Within r2SCAN+U, In3UBr7 (space group P1) is found to have a nearest neighbours (U–Br) of 2.79 Å and a nearest neighbours (In–Br) of 3.00 Å.
Sr2Ni2Au (space group Immm) was studied in DFT (r2SCAN), where its nearest neighbours (Ni–Ni) equals 2.50 Å, its nearest neighbours (Ni–Au) equals 2.64 Å and its nearest neighbours (Sr–Ni) equals 3.10 Å.
Ag₂FeGaO₄ (space group P3̄m1) was studied in r2SCAN+U, where its nearest neighbours (Ga–O) equals 2.00 Å, its nearest neighbours (Fe–O) equals 2.03 Å and its nearest neighbours (Ag–O) equals 2.09 Å.
Within r2SCAN+U+rVV10, NaSn₂VBr₈ (space group P2/m) is found to have a nearest neighbours (V–Br) of 2.52 Å, a nearest neighbours (Sn–Br) of 2.83 Å and a nearest neighbours (Na–Br) of 2.84 Å.
MgVB₃ (space group Cmcm) was studied in DFT (r2SCAN), where its nearest neighbours (B–B) equals 1.70 Å, its nearest neighbours (V–B) equals 2.28 Å and its nearest neighbours (Mg–B) equals 2.36 Å.
Within DFT (r2SCAN), CeY₂NpO₈ (space group Pmmm) is found to have a nearest neighbours (Np–O) of 2.14 Å, a nearest neighbours (Ce–O) of 2.32 Å and a nearest neighbours (Y–O) of 2.32 Å.
Within DFT (r2SCAN), TaNiPd (space group Cmcm) is found to have a nearest neighbours (Ta–Ni) of 2.55 Å and a nearest neighbours (Ni–Pd) of 2.69 Å.
Y₃Zn₂In₂ (space group C2/m) was studied in DFT (r2SCAN), where its nearest neighbours (Zn–Zn) equals 2.57 Å, its nearest neighbours (Zn–In) equals 2.75 Å and its nearest neighbours (Y–Zn) equals 2.95 Å.
Within DFT (r2SCAN), Hf2Ni2AlBi (space group I-42d) is found to have a nearest neighbours (Hf–Ni) of 2.52 Å, a nearest neighbours (Ni–Al) of 2.58 Å and a nearest neighbours (Ni–Bi) of 2.66 Å.
SrZnF4 (space group P21/c) was studied in DFT (r2SCAN), where its nearest neighbours (Zn–F) equals 1.91 Å and its nearest neighbours (Sr–F) equals 2.35 Å.
Mg₃PuN₄ (space group P2/c) was studied in DFT (r2SCAN), where its nearest neighbours (Pu–N) equals 2.09 Å and its nearest neighbours (Mg–N) equals 2.19 Å.
Within DFT (r2SCAN), FeNiRuAl (space group F4̄3m) is found to have a nearest neighbours (Fe–Ni) of 2.53 Å, a nearest neighbours (Fe–Ru) of 2.53 Å and a nearest neighbours (Ni–Al) of 2.53 Å.
Within r2SCAN+rVV10, Ag2TeSe (space group Cm) is found to have a nearest neighbours (Ag–Se) of 2.66 Å, a nearest neighbours (Te–Se) of 2.68 Å and a nearest neighbours (Ag–Te) of 2.70 Å.
CsEuVS₄ (space group P2₁/m) was studied in r2SCAN+rVV10, where its nearest neighbours (V–S) equals 2.14 Å, its nearest neighbours (Eu–S) equals 2.89 Å and its nearest neighbours (Cs–S) equals 3.47 Å.
Within DFT (r2SCAN), Ba6Ag5Bi (space group Immm) is found to have a nearest neighbours (Ba–Ag) of 3.51 Å and a nearest neighbours (Ba–Bi) of 3.59 Å.
Within r2SCAN+rVV10, C₁₀H₈ClN₃O₂ (space group P1̄) is found to have a nearest neighbours (H–N) of 1.02 Å, a nearest neighbours (C–H) of 1.08 Å, a nearest neighbours (C–O) of 1.22 Å, a nearest neighbours (C–N) of 1.30 Å, a nearest neighbours (N–N) of 1.30 Å and a nearest neighbours (C–C) of 1.38 Å.